First-principles data

1. Ru2PtNi in C2/m: MACE-MPA-0 (machine-learned potential) G_Hill 121.9 GPa, E_VRH 316.0 GPa, ν_H 0.296, polycrystalline longitudinal sound velocity 5.516 km/s, transverse wave speed c_T in a polycrystalline solid 2.968 km/s, Debye temperature Θ_D from the average sound velocity 412.5 K
2. BaCuTeF in P4/nmm: GGA-PBEsol (remark: doubtful) ε_s 14.2
3. Bi3SbSe2Te4, sheet: PBE0@PBE (remark: doubtful) ionization potential (IP) 6.28 eV
4. CdInAlO4 in Imma, +4.5% biaxial strain in the (001) plane: optB86b-vdW m_h* (harmonic average over directions) 1.474 m₀
5. HfTaCN in Pmm2: revTPSS (remark: doubtful: it includes the strain energy of another functional's geometry) total energy minus that of the P3m1 configuration in which 25% of pairs are unlike 6.007 meV per atom
6. CdCoBr4, sheet, -1% biaxial strain in its plane: GGA-PBE conduction band minimum below the vacuum level 5.68 eV
7. B3Al2As5 in C2: GGA-PBE bulk modulus K 97 GPa
8. layered LiMoO2 in R-3m: GGA-PBEsol N(E) within ~0.2 eV of E_F 0.242 states/eV per atom, mean Fermi velocity ⟨v_F⟩ 6.627 10⁵ m/s